rev-vdW-DF2 run on AbA/BcB/CaC/AbA/BcB/CaC/AbA-stacked 7-layer WS2, stacking listed bottom to top, anions in uppercase (remark: not checked against measurements) finished: valence band edge E_v relative to the vacuum above the top surface = -5.454 eV, conduction band edge with respect to the vacuum level above the slab = -4.541 eV
r2SCAN+rVV10 run on hydroxylated (101) face of α-cristobalite SiO2 with 4.9 OH nm⁻² present as single silanols, band of the Hf-Cl stretch of Cl bonded to Hf (the higher in wavenumber of 2 such; one mode per cell) at the reacting site after the step O-HfCl3* + N2H4 → O-HfCl2(NHNH2)* + HCl (earlier: HfCl4 binds at O-H and loses Cl as HCl), cell area 1.6 nm² (remark: such values missed their lab check in r2SCAN+rVV10; the product may have lower forms; less sure, as it couples to atoms that were held) finished: vibrational frequency in the harmonic approximation = 361 cm⁻¹
optB88-vdW//rev-vdW-DF2 run on the reaction CCO* → C2* + O* on Pt(111) (remark: the same calculation in rev-vdW-DF2 missed its lab check) finished: intrinsic activation energy of the surface step, from the adsorbed reactant = 3.94 eV
RPBE//r2SCAN+rVV10 run on pristine Mo(110), reaction C6H6 → C6H5* + H* (by C-H scission), 1.12 nm² supercell (remark: r2SCAN+rVV10 missed its lab check on barriers) finished: reaction barrier from the adsorbed state = 0.91 eV, apparent activation energy relative to the separated reactants = -0.02 eV
HSE06 (partly with r2SCAN force constants) + T-matrix and Boltzmann transport run on zinc-blende AlAs (F-43m), H on As's site, neutral, H relaxed off the site, like an interstitial beside a vacancy, 1e20 defects/cm³ (remark: the same calculation in r2SCAN missed its lab check) finished: phonon thermal conductivity k_ph at 300 K for a Casimir length of 20 nm = 6.22 W/(m K), phonon thermal conductivity k_ph at 300 K for a Casimir length of 100 nm = 11.3 W/(m K), phonon thermal conductivity k_ph at 300 K for a Casimir length of 1000 nm = 18.2 W/(m K)
transition-state theory on optB88-vdW//r2SCAN+rVV10 (no better than guessing on published processes) run on pristine TiN(100) compared to amorphous Si3N4 bearing NH2 (4.3 nm⁻²) and NH (4.3 nm⁻²), initial uptake of RuO4 after the inhibitor CF3COOH (100 Pa; a full layer wherever it stays), precursor partial pressure 10 Pa (remark: r2SCAN+rVV10 missed its lab check on sticking probabilities; first steps on ideal surfaces, not a film's selectivity; one patch of a glass that a learned potential made; the limits are for a further step that takes 1 s or no time; the slab has a lower form; this approach missed its lab check on selectivity; uptake on Si3N4 is rough; uptake on TiN(100) is rough) finished: lower limit of the base-10 logarithm of the rate of uptake on TiN(100) relative to that on Si3N4 at 350 °C = 7.9, upper estimate of the log10 relative uptake rate, TiN (100) versus Si3N4, at 350 °C = 9.3
DFT-PBEsol run on polar orthorhombic (Pca21) HfO2 with Y on 3.12% of the cation sites and Ta on 3.12% of the cation sites, stress-free, one quasi-random Hf30YTaO64 cell, single domain, axis 1 the long one and 3 along the polarization as counted from fluorite (remark: not checked against measurements) finished: elastic stiffness C11 = 384 GPa, elastic stiffness C22 = 395 GPa, elastic stiffness C33 = 383 GPa, elastic stiffness C23 = 130 GPa, elastic stiffness C13 = 117 GPa, elastic stiffness C12 = 151 GPa
HSE06 on r2SCAN+rVV10 geometries run on wurtzite ZnO, (0001) film at -3% biaxial strain (remark: this method missed its lab check) finished: computed band gap = 2.52 eV
ωB97X-D3(BJ) run on gaseous MoCl3(NEtMe)⁻, quartet, anion of: trichloro(ethylmethylamido)molybdenum finished: largest Cl–Mo–N bond angle = 125 °
harmonic transition-state theory on r2SCAN+rVV10//rev-vdW-DF2 run on CH3N(C)CHC* → CH3NC* + CHC* on Al/Co-terminated CoAl(110) (remark: the same calculation in rev-vdW-DF2 missed its lab check on barriers; a much lower path may exist; the slab's lower magnetic state isn't used) finished: log10 of the backward rate constant in site⁻¹ s⁻¹ at 300 °C and unit coverages = 1.3
LAK + defect scattering theory run on NiAl (Pm-3m, #221), off-center H_Ni (remark: not checked against measurements) finished: dilute-limit defect resistivity per at.% = 5.53 μΩ cm per at.%
rev-vdW-DF2 run on the sublimation 2 CdCl2(s) → Cd2Cl4(g), layered structure, space group R-3m, 1 formula unit per primitive cell (remark: this method missed its lab check on differences between like compounds) finished: ZPE correction to the sublimation energy = -3.4 kJ/mol
PBE0-D3(BJ) run on gaseous Al(CH3CH(CH2)CH3)2(CH3) finished: d_min(Al-C), centre to ligand = 1.960 Å, maximum Al-C bond length (center to ligand) = 1.969 Å, IAO atomic charge at the Al centre = 1.12 e, central-atom Al net charge from Bader charge analysis = 2.29 e
ωB97M-V//ωB97X-D3(BJ) run on gas-phase dissociative ionization e⁻ + SbH2(vinyl) → SbH(vinyl) + H⁺ + 2 e⁻ (remark: not checked against measurements) finished: 0 K thermochemical threshold energy = 16.16 eV
ωB97M-V//ωB97X-D3(BJ) run on gas-phase dissociation In(NMe2)2⁺ → In(NMe2)⁺ + NMe2 (remark: not checked against measurements; a ground state's spin is unsure) finished: dissociation energy at 0 K = 1.07 eV
hybrid DFT (HSE06) run on CaF2 (Fm-3m, #225), tungsten interstitial defect (remark: a lower state may be missing; spin-orbit coupling matters here, and is left out; less sure for a partly filled d or f shell; the host's gap may be too narrow; this method missed its lab check) finished: (+4/+3) level relative to the valence band maximum = 3.58 eV, (+4/+3) level's depth below the conduction band minimum = 5.86 eV, (+3/+2) level relative to the valence band maximum = 4.74 eV, (+3/+2) level's depth below the conduction band minimum = 4.71 eV, (+2/+1) level relative to the valence band maximum = 7.35 eV, (+2/+1) level's depth below the conduction band minimum = 2.09 eV
r2SCAN-D4//ωB97X-D3(BJ) run on gas-phase electron-impact dissociative ionization e + CrO2Br → CrOBr⁺ + O + 2e (remark: not checked against measurements; a ground state's spin is unsure) finished: 0 K thermochemical threshold energy = 14.14 eV
rev-vdW-DF2 run on hexafluoroacetylacetone (enol) adsorbed on bare CoSi2(111), ending in a Si-Co-Si trilayer, coverage 0.91 per nm², intact finished: shortest adsorbate–surface O–Si distance = 1.73 Å
a collision-limit estimate on ωB97M-V//PBE0-D3(BJ) run on gas-phase reaction Si(OMe)3(acac) → Si(OMe)2(acac) + OMe, acac: acetylacetonato (remark: not checked against measurements) finished: common logarithm of an upper bound on the high-pressure-limit rate constant in s⁻¹ at 200 °C = -12.8, common logarithm of an upper bound on the high-pressure-limit rate constant in s⁻¹ at 300 °C = -7.2, common logarithm of an upper bound on the high-pressure-limit rate constant in s⁻¹ at 400 °C = -3.2
DFT (r2SCAN) run on amorphous In-Ga-Zn oxide (In:Ga:Zn = 2:1:2), O atom (bonded to 1 In, 2 Ga and 1 Zn; 2.99 Å from the defect) at an O vacancy (charge +2; the missing O was bonded to 2 Ga and 1 Zn; nearest metals Zn at 2.1 Å, Ga at 2.3 Å, Ga at 2.8 Å, Zn at 3.1 Å and In at 3.1 Å) (remark: such values missed their lab check; a learned potential made the glass) finished: NQCC C_Q for ¹⁷O = -2.38 MHz, electric field gradient asymmetry parameter = 0.88
r2SCAN+rVV10 run on orthorhombic (oIII, Pca2_1) Hf0.5Zr0.5O2 with 4.69% of its oxygen sites left vacant without charge compensation, mechanically free, single Hf16Zr16O61 SQS, monodomain, long axis as 1, polarization as 3, sign of P taken from the fluorite reference (remark: not checked against measurements) finished: elastic stiffness C11 = 382 GPa, elastic stiffness C22 = 378 GPa, elastic stiffness C33 = 333 GPa, elastic stiffness C23 = 119 GPa, elastic stiffness C13 = 113 GPa, elastic stiffness C12 = 155 GPa
B3LYP-D4/C-PCM with no outer waters run on aqueous [Hf(C6H4O2)(OH)3(H2O)]⁻, distorted octahedral, singlet, ligand bound by 2 phenolic O; ligand, in any protonation state: catecholate finished: bond distance d(O–H) for the H with the most positive atomic charge = 0.971 Å, vibrational ZPE = 383.2 kJ/mol, hafnium coordination number (CN) = 6
r2SCAN+rVV10//rev-vdW-DF2 run on BCl adsorbed on the Rh(111) surface (remark: the same calculation in rev-vdW-DF2 missed its lab check; the slab's lower magnetic state isn't used) finished: formation energy relative to BH3(g), HCl(g) and H2(g) = -3.01 eV
PBE0-D3(BJ) run on gas-phase reaction V(NtBu)I3 → V(NtBu)I2 + I finished: V-L bond length in the reactant (L = leaving ligand, bound through I) = 2.510 Å, total WMBO to the leaving ligand = 0.99, inverse compliance constant of the breaking bond = 170 N/m, Bader fragment charge of the leaving ligand before dissociation = -0.42 e, D_e (frozen fragment geometries) = 258 kJ/mol